First-principles data

formula  symmetry  system  method  remark  result
LaPt₃Sn  P4mm, No. 99  neutral Pt vacancy (V_Pt) (10-fold site), 30-atom cell, from the pure elements  r2SCAN+SOC  doubtful: it includes the strain energy of another functional's geometry  ΔEf 1.53 eV
(11-20)-oriented FeCoPtNi surface  R3m, No. 160  3.9 Å film  MACE-MPA-0 (machine-learned potential)  -  surface formation energy 2.14 J/m2